the twin boundary on (21-32) in hcp Re was studied in r2SCAN meta-GGA (remark: not checked against measurements), where its W_sep equals 5.93 J m⁻².
A Si atom (in C3H9Si; bonded to 3 C, and to O of the surface) of the adsorbed product of the step O-H* + SiMe3(NMe2) → O-SiMe3* + HNMe2 on hydroxyl-covered β-Ga2O3(010) slab with 5.8 terminal and 5.8 bridging OH per nm² of surface (surface coverage 0.73 nm⁻²) was studied in HSE06 ΔSCF on r2SCAN+rVV10 geometries (remark: its lab check passed, but had no case like this; the product may have lower forms), where its E_B(Si 2p3/2) (adsorbate-free surface E_vac = 0, calibrated to one experimental line) equals 105.48 eV.
Within GGA-PBEsol, rock-salt ScSb (Fm-3m) (remark: without dispersion, so weakly bound layers or chains may lie too far apart) is found to have a unit-cell parameter a of 5.804 Å. In the lab, ScSb (Fm-3m) shows a = 5.86 Å (rock-salt).
the reaction Mo(CH2CHCH2)Cp(CO)2* → Mo(CH2CHCH)Cp(CO)2* + H* on Mo(110) precovered with 11.4 H per nm² (cell cross-section 1.75 nm^2) was studied in harmonic transition-state theory on rev-vdW-DF2 (remark: this method missed its lab check on clean surfaces' barriers; may be too fast, as any rise to the separated fragments isn't counted), where its log10 γ (reaction probability per gas-phase collision with the surface, no blocking by the layer, 300 °C) equals 0.0.
Within HSE06 ΔSCF on r2SCAN+rVV10 geometries, a surface Zr atom (bonded to 6 O, and to S of the adsorbate; 1.2 Å below the adsorbate-free surface's top heavy atom) beside reacted HexSH (split into C6H13S (on Zr) and H (on O)) on hydroxylated (-111) surface of monoclinic ZrO2 with 4.5 bridging OH groups per nm² (surface coverage 0.75 nm⁻²) (remark: its lab check passed, but had no case like this; other products may be lower; less sure for a transition metal in a compound) is found to have a Zr 3d5/2 binding energy shift relative to the substrate peak of -0.06 eV.
Within transition-state theory on optB88-vdW//r2SCAN+rVV10, aniline adsorbed on Si(100)-(2×1) surface with one OH and one H per dimer and all OH groups aligned on one side of the row (supercell area 1.18 nm², p_gas = 10 Pa) (remark: not checked against measurements) is found to have a common logarithm of the fraction of sites occupied by the intact molecule at equilibrium at 250 °C, disregarding reactions of -6.0.
Within ωB97M-V//ωB97X-D3(BJ), the gas-phase dissociative electron attachment e⁻ + AsH2(NH2) → AsH(NH2) + H⁻ (remark: not checked against measurements) is found to have a thermochemical threshold at 0 K of 2.10 eV.
Al_6 cluster on α-cristobalite SiO2(101) functionalized with F at 4.9 per nm² (before reaction with the surface) was studied in HSE06+D3(BJ)//r2SCAN+rVV10 (remark: the same calculation in r2SCAN+rVV10 missed its lab check; rests on an intact structure that is metastable against reacting with the surface; the flat form isn't level), where its energy of the heaped or upright form less the flat-lying form equals -0.80 eV.
the gas-phase ion-pair formation e⁻ + iPrCpH → iPrCp⁺ (rearranged) + H⁻ + e⁻ (parent molecule: 1-isopropylcyclopentadiene) was studied in ωB97M-V//ωB97X-D3(BJ) (remark: not checked against measurements), where its thermochemical threshold at 0 K equals 9.68 eV.
rocksalt-structured Al0.75Sc0.25N with substitutional Zr (12.5% of cation sites) and charge-compensating cation vacancies (4.17% of cation sites) (0 GPa, Al28Sc12Zr6N48 quasirandom supercell, single configuration) was studied in r2SCAN meta-GGA (remark: not checked against measurements), where its a lattice parameter equals 4.272 Å.
an isolated pair of neutral Rh and Xe atoms (lowest electronic state found, spin-unrestricted) was studied in scalar-relativistic r2SCAN, where its S² expectation value at an internuclear distance of 0.35 Å equals 0.77, its S² expectation value at an internuclear distance of 0.4 Å equals 0.76, its S² expectation value at an internuclear distance of 0.45 Å equals 0.75, its S² expectation value at an internuclear distance of 0.5 Å equals 0.75, its S² expectation value at an internuclear distance of 0.6 Å equals 0.75 and its S² expectation value at an internuclear distance of 0.7 Å equals 0.76.
Within r2SCAN+rVV10, an N atom (bonded to 2 C, and to Ge of the surface) of intact adsorbed pyridine on bare Ge(100), with buckled dimers (p(2×2)) (coverage 0.78 per nm²) is found to have a bond distance R(N–C) of 1.34 Å, a bond length between adsorbate N and surface Ge of 2.04 Å and a height above the topmost non-hydrogen atom of the adsorbate-free surface of 1.2 Å.
Within LAK on r2SCAN geometries, an O atom (bonded to 1 In, 1 Ga and 1 Zn at 1.80 to 2.02 Å) in In-Ga-Zn oxide (amorphous, 1:3:2 metal atomic ratio) (pristine structure from quench run 7) (remark: such values missed their lab check; a learned potential made the glass) is found to have a nuclear quadrupole coupling constant C_Q of ¹⁷O of 4.88 MHz.
Within harmonic transition-state theory on r2SCAN+rVV10//rev-vdW-DF2, the reaction Ti(N(CH3)2)2Cl2* → Ti(N(CH3)2)2Cl* + Cl* on Al-terminated Al3Ti(110) (remark: the same calculation in rev-vdW-DF2 missed its lab check on barriers; may include the slab's own magnetism) is found to have a log10 of the forward rate coefficient in s⁻¹ at 200 °C of 8.1, a log10 of the forward rate coefficient in s⁻¹ at 300 °C of 9.0, a log10 of the forward rate coefficient in s⁻¹ at 400 °C of 9.6, a base-10 logarithm of the per-site reverse rate constant in s⁻¹ at 300 °C and unit coverages of 8.4 and a log10 of the reactive sticking coefficient at 300 °C of 0.0.
Within harmonic transition-state theory on rev-vdW-DF2, *C2H4 → *CH2CH + *H on CH*-precovered Ir(111), 7.8 CH* nm⁻² (cell cross-section 1.03 nm^2) (remark: this method missed its lab check on clean surfaces' barriers; any barrier to entering the layer is left out) is found to have a log10 γ (reaction probability per gas-phase collision with the surface, no blocking by the layer, 300 °C) of -0.2.
one Pt atom on free-standing monolayer 1H-MoS2 with two S vacancies, one in each face and as close as they can be, at 6% biaxial tension was studied in RPBE on r2SCAN+rVV10 geometries (remark: not checked against measurements; this method shows no barrier at that structure), where its energy barrier for passing through the monolayer from its lowest-energy site equals -0.05 eV.
Within r2SCAN meta-GGA, WSi2 (I4/mmm, #139) (C11b crystal, one-dimensional strain along the normal to (001), laterally clamped) (remark: not checked against measurements; in r2SCAN an instability sets in before the peak) is found to have an ideal strength under uniaxial strain (first maximum of the true stress) of 39.5 GPa, an engineering tensile strain at peak stress of 15 % and an ideal-strength-to-longitudinal-modulus ratio (σ_ideal/M) of 0.067.
Within B2GP-PLYP-D3(BJ)//ωB97X-D3(BJ), gaseous GeMeI3 (name: triiodo(methyl)germane) (remark: not checked against measurements; probably a little low, as the bonds to iodine come out too short) is found to have an electron affinity (vertical) of 0.83 eV and an anion vertical detachment energy of 2.66 eV.
An O atom (bonded to 3 In and 1 Zn at 2.06 to 2.29 Å) in In-Ga-Zn oxide (amorphous, 4:2:3 metal atomic ratio) (pristine structure from quench run 5) was studied in HSE06 on r2SCAN geometries (remark: such values missed their lab check; a learned potential made the glass; the sign means little, as η is near 1), where its nuclear quadrupole coupling constant C_Q of ¹⁷O equals -2.45 MHz.
Within RPBE//r2SCAN+rVV10, tetraisopropoxohafnium adsorbed on bare TiN(100) (1.78 nm² cell) (remark: not checked against measurements) is found to have a molecular ΔE_ads (negative for binding) of 0.36 eV.
the aqueous reaction HF + Sc(OH)2(NHSc(OH)2(H2O))(H2O) → Sc(OH)2(NH2)(H2O) + ScF(OH)2(H2O) (undissociated molecules at 1 mol/L in pure water, no explicit solvent) was studied in LC-ωPBE-D3(BJ)/SMD//B3LYP-D4 (remark: checked against only a few measurements; the continuum hydrates HF too weakly), where its ΔG of reaction (25 °C) equals -114.4 kJ/mol.
substitutional Sb at the Al site 2.1 Å below the Al/Co-terminated CoAl(110) surface was studied in RPBE on rescaled rev-vdW-DF2 geometries (remark: the same calculation in rev-vdW-DF2 missed its lab check on pure metals), where its E_form(Sb_Al) with respect to SbH3(g) − 3/2 H2(g) and solid Al equals 0.72 eV and its segregation energy relative to the equivalent site 4.1 Å below the surface (negative if this site is favored) equals -0.38 eV.
IrH(PF3)4* dissociation to Ir(PF3)4* + H* on the IrAl(110) surface exposing both Al and Ir was studied in RPBE//rev-vdW-DF2 (remark: no saddle, as the path falls straight to the products; further bonds break past the saddle; the reactant is unbound in this method, so this means little), where its forward barrier on the proposed reaction coordinate, measured from the adsorbed reactant equals 0.83 eV.
the gas-phase dissociative electron attachment e⁻ + Ti(OiPr)2 → Ti(OiPr) + OiPr⁻ was studied in r2SCAN-D4//ωB97X-D3(BJ) (remark: not checked against measurements; a ground state's spin is unsure), where its thermochemical threshold at 0 K equals 3.23 eV.
Within PBE0-D3(BJ), the gas-phase reaction VCl3(OH) → VCl3 + OH is found to have a reactant V-O distance to the leaving group of 1.732 Å, a Σ(Wiberg-Mayer bond orders) to the leaving ligand of 1.12, a relaxed force constant (1/compliance constant) of the scissile bond of 448 N/m, a net Bader charge on the leaving group in the reactant of -0.45 e and an electronic dissociation energy to unrelaxed fragments of 382 kJ/mol.
Within ωB97X-D3(BJ), gaseous Ru(OAc)3 (name: tris(acetato)ruthenium) is found to have a charge on the Ru atom from Hirshfeld population analysis (HPA) of 0.62 e, a Hirshfeld charge on each acetato ligand of -0.21 e, a net Hirshfeld spin population at the Ru site of 0.91 and a Hirshfeld spin population on each acetato ligand of 0.03.
wurtzite AlN with 8.33% Yb on the cation sublattice (zero external stress, single Al44Yb4N48 SQS cell, concerted ferroelectric switching via layered hexagonal geometry) was studied in GGA-PBEsol (remark: not checked against measurements), where its ferroelectric switching barrier equals 172.9 meV per formula unit, its ΔE between final and initial polarization states, E_final − E_initial, with dopants kept on their original sites equals 0.3 meV per formula unit and its c-axis spontaneous polarization, half the polarization change on switching equals 126.6 μC/cm2.
Within r2SCAN meta-GGA, an O atom (neighbours Zn at 1.95 Å (which has 4 O), Zn at 2.06 Å (4 O), In at 2.19 Å (5 O), In at 2.23 Å (6 O); 2.4 Å from the defect) at interstitial H (charge 0; as H on metal; nearest metals Zn at 1.8 Å, In at 2.3 Å, In at 2.8 Å, Zn at 3.0 Å and Ga at 3.1 Å) in amorphous In-Ga-Zn oxide (In:Ga:Zn = 3:1:2) (remark: a learned potential made the glass; the structure isn't a minimum in HSE06; this form is never the stable one in HSE06) is found to have an A_iso(¹⁷O) of -41.5 MHz, a principal value of A(¹⁷O) with the smallest magnitude of -27.6 MHz, a principal ¹⁷O HFCC (middle in magnitude) of -28.2 MHz and a largest-magnitude principal value of the ¹⁷O hyperfine tensor of -68.7 MHz.
The reaction C5H14NSi* + NH3 → SiMe3(NMe2) + NH2* at a full inhibitor layer of (dimethylamino)trimethylsilane (bound by SiMe3(NMe2) → SiC5H14N* + ½ H2; 2.0 per nm²) on bare tungsten(110) (simulation cell cross-section 1.48 nm²) was studied in r2SCAN+rVV10, where its atoms-in-molecules (AIM) charge of the reacting C atom at the transition state equals -1.10 e and its atoms-in-molecules (AIM) charge of the reacting H atom at the transition state equals 0.27 e.
The initial uptake of tricarbonyl(trimethylenemethane)ruthenium after the inhibitor aniline (100 Pa; a full layer wherever it stays) on pristine Ru(0001) compared to a-Ta2O5 with a surface OH density of 4.7 per nm² (gas-phase precursor at a pressure of 10 Pa) was studied in transition-state theory on r2SCAN+rVV10 (no better than guessing on published processes) (remark: this method missed its lab check on sticking probabilities; first steps on ideal surfaces, not a film's selectivity; one patch of a glass that a learned potential made; the slab has a lower form; this approach missed its lab check on selectivity; uptake on Ru(0001) may be too high; uptake on Ta2O5 may be too low), where its log10(R_Ru(0001)/R_Ta2O5) for uptake at 250 °C equals 24.0 and its log10(R_Ru(0001)/R_Ta2O5) for uptake at 350 °C equals 20.9.
a substitutional selenium impurity at the Σ5 (310)[001] symmetric tilt grain boundary in face-centered cubic copper (0 K tensile test normal to the grain boundary with no lateral cell relaxation, one Se atom for every 0.20 nm² of boundary, 40-site bicrystal model measuring 3.6 Å in its narrowest direction with a boundary every 12 Å, original gauge length for strain taken as the clean bicrystal's length) was studied in r2SCAN meta-GGA (remark: not fully relaxed), where its largest void radius at 15% strain (measured to the nearest nucleus) equals 2.5 Å and its largest lateral slip between neighbouring atoms (at 15% strain) equals 0.6 Å.
the gas-phase abstraction reaction of H atoms with TaF5 to give TaF4 and HF was studied in ωB97X-D3(BJ), where its reaction entropy ΔS_r (298 K, 1 bar) equals 49.7 J/(mol K) and its ΔZPVE from reactants to products equals 16.6 kJ/mol.